Q: What does r2SCAN+rVV10 give for SiH2(NHtBu)2 adsorbed on bare CoSi2(111), ending in a Si-Co-Si trilayer (coverage 0.91 per nm², intact) (remark: at best metastable, as a reacted form is lower in r2SCAN+rVV10)?
A: The shortest adsorbate–surface N–Si distance is 2.11 Å, the largest change in silicon-nitrogen bond length on adsorption is 0.119 Å, the largest change in carbon-nitrogen bond length on adsorption is 0.077 Å and the largest change in nitrogen-hydrogen bond length on adsorption is 0.016 Å.